[RPBE//rev-vdW-DF2] adlayer of MoCp on Si-terminated hexagonal MoSi2(10-11), 1.07 nm² cell (remark: not checked against measurements; the surface itself rearranges; at best metastable in rev-vdW-DF2): average formation energy per adsorbate with respect to solid Mo, CH4 gas and H2 gas, 3.7 adsorbates/nm² = 6.29 eV
[rev-vdW-DF2] Si-terminated CoSi2(111) with an adlayer of CH2CHCH2, 1.12 nm² cell (remark: not checked against measurements; the surface itself rearranges; the thin slab's top layer has slid): mean formation energy per adsorbate at 4.5 per nm², against CH4(g) and H2(g) = 2.67 eV, mean formation energy per adsorbate at 5.4 per nm², against CH4(g) and H2(g) = 2.75 eV, mean formation energy per adsorbate at 6.3 per nm², against CH4(g) and H2(g) = 2.81 eV, mean formation energy per adsorbate at 8.1 per nm², against CH4(g) and H2(g) = 2.97 eV
[r²SCAN+rVV10//rev-vdW-DF2] Cp-covered Ir(111), 1.61 nm² cell (remark: not checked against measurements): mean formation energy per adsorbate at 0.6 per nm², against CH4(g) and H2(g) = 4.00 eV, mean formation energy per adsorbate at 1.2 per nm², against CH4(g) and H2(g) = 4.10 eV, mean formation energy per adsorbate at 1.9 per nm², against CH4(g) and H2(g) = 4.22 eV, mean formation energy per adsorbate at 2.5 per nm², against CH4(g) and H2(g) = 4.29 eV, mean formation energy per adsorbate at 3.1 per nm², against CH4(g) and H2(g) = 4.69 eV, mean formation energy per adsorbate at 3.7 per nm², against CH4(g) and H2(g) = 5.22 eV
[RPBE//rev-vdW-DF2] layer of B adatoms on the (111) surface of Mo, 1.2 nm² cell (remark: the surface itself rearranges): mean formation energy per adsorbate at 14.1 per nm², against BH3(g) and H2(g) = -1.48 eV
[RPBE//rev-vdW-DF2] layer of H adatoms on the (10-11) surface of Ru, 0.93 nm² cell: E_f per adsorbate at 1.1 nm⁻² (average, referenced to H2(g)) = -0.53 eV, E_f per adsorbate at 4.3 nm⁻² (average, referenced to H2(g)) = -0.52 eV, E_f per adsorbate at 7.6 nm⁻² (average, referenced to H2(g)) = -0.48 eV, E_f per adsorbate at 9.7 nm⁻² (average, referenced to H2(g)) = -0.47 eV, E_f per adsorbate at 11.9 nm⁻² (average, referenced to H2(g)) = -0.45 eV, E_f per adsorbate at 15.1 nm⁻² (average, referenced to H2(g)) = -0.42 eV
[optB88-vdW//rev-vdW-DF2] Si-terminated C54-TiSi2(111) with an adlayer of C atoms, 1.36 nm² cell (remark: not checked against measurements; the surface itself rearranges): mean formation energy per adsorbate at 5.1 per nm², against CH4(g) and H2(g) = 1.57 eV, mean formation energy per adsorbate at 6.6 per nm², against CH4(g) and H2(g) = 1.68 eV, mean formation energy per adsorbate at 10.3 per nm², against CH4(g) and H2(g) = 1.88 eV, mean formation energy per adsorbate at 11.7 per nm², against CH4(g) and H2(g) = 2.00 eV
[RPBE//rev-vdW-DF2] adlayer of NiCp on Ni/Si-terminated NiSi(010) (axes b < a < c), 1.16 nm² cell (remark: not checked against measurements; the surface itself rearranges): average formation energy per adsorbate with respect to solid Ni, CH4 gas and H2 gas, 3.5 adsorbates/nm² = 6.13 eV
[RPBE//rev-vdW-DF2] layer of adsorbed OH on the Si-terminated IrSi(011) slab (axes labelled so that b < a < c), 1.57 nm² cell (remark: not checked against measurements; the surface itself rearranges; lies above a mixture of thinner and denser layers in rev-vdW-DF2; the thin slab's top layer has slid): mean formation energy per adsorbate at 15.3 per nm², against H2O(g) and H2(g) = 0.03 eV
[r²SCAN+rVV10//rev-vdW-DF2] an adlayer of atomic Ti on Al-terminated γ-TiAl(110), 1.37 nm² cell (remark: not checked against measurements; lies above a mixture of thinner and denser layers in rev-vdW-DF2; the energy of spin polarization is rev-vdW-DF2's; the slab's lower magnetic state isn't used): average formation energy per adsorbate at a coverage of 4.4 nm⁻², relative to bulk Ti = 0.36 eV, average formation energy per adsorbate at a coverage of 11.7 nm⁻², relative to bulk Ti = 0.21 eV, average formation energy per adsorbate at a coverage of 13.1 nm⁻², relative to bulk Ti = 0.18 eV
[rev-vdW-DF2] adsorbed OH on the Si/Ti-terminated (0001) surface of Ti5Si3, 1.44 nm² cell (remark: not checked against measurements; the surface itself rearranges; the program warned about an electronic state): mean formation energy per adsorbate at 10.4 per nm², against H2O(g) and H2(g) = -1.22 eV, mean formation energy per adsorbate at 14.6 per nm², against H2O(g) and H2(g) = -1.05 eV
[optB88-vdW//rev-vdW-DF2] an adlayer of atomic Cl on Cu(111), 0.9 nm² cell: E_f per adsorbate at 1.1 nm⁻² (average, referenced to Cl2(g)) = -1.98 eV, E_f per adsorbate at 3.3 nm⁻² (average, referenced to Cl2(g)) = -1.99 eV, E_f per adsorbate at 4.4 nm⁻² (average, referenced to Cl2(g)) = -2.00 eV, E_f per adsorbate at 5.5 nm⁻² (average, referenced to Cl2(g)) = -1.99 eV, E_f per adsorbate at 6.7 nm⁻² (average, referenced to Cl2(g)) = -1.96 eV, E_f per adsorbate at 7.8 nm⁻² (average, referenced to Cl2(g)) = -1.90 eV
[RPBE//rev-vdW-DF2] Me-amd overlayer on the mixed Al/Rh-terminated (110) face of RhAl, 1.77 nm² cell, Me-amd: N,N'-dimethylacetamidinate (remark: not checked against measurements): integral formation energy per adsorbate at 0.6 nm⁻² coverage, vs. CH4(g), NH3(g) and H2(g) = 5.12 eV, integral formation energy per adsorbate at 1.1 nm⁻² coverage, vs. CH4(g), NH3(g) and H2(g) = 5.37 eV, integral formation energy per adsorbate at 1.7 nm⁻² coverage, vs. CH4(g), NH3(g) and H2(g) = 5.39 eV, integral formation energy per adsorbate at 2.3 nm⁻² coverage, vs. CH4(g), NH3(g) and H2(g) = 5.46 eV, integral formation energy per adsorbate at 2.8 nm⁻² coverage, vs. CH4(g), NH3(g) and H2(g) = 5.49 eV, integral formation energy per adsorbate at 3.4 nm⁻² coverage, vs. CH4(g), NH3(g) and H2(g) = 5.65 eV
[optB88-vdW//rev-vdW-DF2] adsorbed layer of C atoms on N/Ti-terminated TiN(100), 1.07 nm² cell (remark: not checked against measurements): mean formation energy per adsorbate at 0.9 per nm², against CH4(g) and H2(g) = 3.16 eV, mean formation energy per adsorbate at 3.7 per nm², against CH4(g) and H2(g) = 3.22 eV
[rev-vdW-DF2] Cp adlayer on Al-terminated Al3Ti(110), 1.87 nm² cell (remark: not checked against measurements): mean formation energy per adsorbate at 0.5 per nm², against CH4(g) and H2(g) = 5.18 eV, mean formation energy per adsorbate at 1.1 per nm², against CH4(g) and H2(g) = 5.18 eV, mean formation energy per adsorbate at 1.6 per nm², against CH4(g) and H2(g) = 5.19 eV, mean formation energy per adsorbate at 2.1 per nm², against CH4(g) and H2(g) = 5.19 eV, mean formation energy per adsorbate at 2.7 per nm², against CH4(g) and H2(g) = 5.28 eV, mean formation energy per adsorbate at 3.2 per nm², against CH4(g) and H2(g) = 5.36 eV
[optB88-vdW//rev-vdW-DF2] adlayer of RhCp on Rh(111), 1.57 nm² cell (remark: not checked against measurements): average formation energy per adsorbate with respect to solid Rh, CH4 gas and H2 gas, 0.6 adsorbates/nm² = 4.99 eV, average formation energy per adsorbate with respect to solid Rh, CH4 gas and H2 gas, 1.9 adsorbates/nm² = 4.94 eV, average formation energy per adsorbate with respect to solid Rh, CH4 gas and H2 gas, 2.5 adsorbates/nm² = 4.95 eV, average formation energy per adsorbate with respect to solid Rh, CH4 gas and H2 gas, 3.2 adsorbates/nm² = 5.04 eV, average formation energy per adsorbate with respect to solid Rh, CH4 gas and H2 gas, 3.8 adsorbates/nm² = 5.08 eV, average formation energy per adsorbate with respect to solid Rh, CH4 gas and H2 gas, 4.5 adsorbates/nm² = 5.16 eV
[optB88-vdW//rev-vdW-DF2] Si-terminated TaSi2(10-12) with an adlayer of CH3C, 1.53 nm² cell (remark: not checked against measurements): mean formation energy per adsorbate at 0.7 per nm², against CH4(g) and H2(g) = 1.29 eV, mean formation energy per adsorbate at 2.6 per nm², against CH4(g) and H2(g) = 1.32 eV, mean formation energy per adsorbate at 3.9 per nm², against CH4(g) and H2(g) = 1.43 eV, mean formation energy per adsorbate at 4.6 per nm², against CH4(g) and H2(g) = 1.56 eV, mean formation energy per adsorbate at 6.5 per nm², against CH4(g) and H2(g) = 1.80 eV, mean formation energy per adsorbate at 9.2 per nm², against CH4(g) and H2(g) = 2.09 eV